Simulation summary

formula  space group  system  method  remark  result
Fe₇Co₄Ni₃ intermetallic  Pm, monoclinic  -  RPBE  -  electronic density of states near the Fermi level (within about 0.4 eV) 1.040 states/eV per atom; degree of spin polarisation around EF -40.97 %; largest local magnetic moment (spin contribution) 2.574 μB
HfGe₂TaO₈  C222, orthorhombic  -  LAK  -  electronic density of states near the Fermi level (within about 0.4 eV) 0.165 states/eV per atom
hafnium vanadium carbide (Hf₂VC₃)  P2₁/m, monoclinic  -  rSCAN  -  electronic density of states near the Fermi level (within about 0.4 eV) 0.311 states/eV per atom
HfWSiGe  Pmmm  -  PBE  -  electronic density of states near the Fermi level (within about 0.4 eV) 0.528 states/eV per atom; modulus of rigidity (Hill average) 69.92 GPa; Young's modulus (Voigt–Reuss–Hill average) 182.9 GPa; maximum phonon frequency at Γ (simulation cell) 319.4 1/cm; Poisson's ratio νH in the Hill approximation 0.308; longitudinal sound velocity vl (polycrystalline) 4.663 km/s
Ti₆AlSiC₄  P6̄m2, hexagonal  -  r²SCAN+D3(BJ)-ATM  doubtful: the average over energy may be far from the value at the Fermi level itself, and can even change the other way  electronic density of states near the Fermi level (within about 0.4 eV) 0.298 states/eV per atom
MoSi₇C₈  R3m, rhombohedral  ε = +1% along [0001], all other strain components zero  GFN1-xTB (tight binding)  -  electronic density of states near the Fermi level (within about 0.4 eV) 0.126 states/eV per atom
Ge₅Sn  P2/m, monoclinic  -  LDA  -  electronic density of states near the Fermi level (within about 0.4 eV) 0.069 states/eV per atom
Fe₃CoNi₈ intermetallic  Pmmm, orthorhombic  biaxially strained by -3.6% in the (001) plane  PW91  -  electronic density of states near the Fermi level (within about 0.4 eV) 0.770 states/eV per atom; degree of spin polarisation around EF -55.24 %; largest local magnetic moment (spin contribution) 2.886 μB
MnFe₂Ni₉ intermetallic  Cmmm, orthorhombic  +3% (100) biaxial strain, out-of-plane dimension fixed  PBEsol  -  electronic density of states near the Fermi level (within about 0.4 eV) 0.854 states/eV per atom; degree of spin polarisation around EF -40.30 %; largest local magnetic moment (spin contribution) 3.353 μB; strain energy per atom 28.43 meV per atom; mean in-plane stress σ∥ (positive = tensile) 13.17 GPa
CoNi₃Ge₂Si₂  Pmm2, orthorhombic  -1.2% [010] uniaxial strain  r2SCAN  -  electronic density of states near the Fermi level (within about 0.4 eV) 0.348 states/eV per atom; stress along the uniaxial loading direction (positive for tension) 0.003 GPa
Lu2Ni12P7  P-6  -  PBEsol  -  electronic density of states near the Fermi level (within about 0.4 eV) 0.504 states/eV per atom
TaNbC2  R-3m  -  PBE  -  electronic density of states near the Fermi level (within about 0.4 eV) 0.334 states/eV per atom; energy per atom referenced to the P3m1 atomic arrangement -1.511 meV per atom